First-principles data

Formula & Symmetry & System & Functional & Result \\
\hline
ordered CuIn$_{0.5}$Ga$_{0.5}$O$_2$ & P-3m1 & - & GGA-PBE & formation energy -1.19 eV per atom \\
indium sesquitelluride & R-3m & 2D form, 2 ML & r2SCAN+rVV10 & work function 5.39 eV \\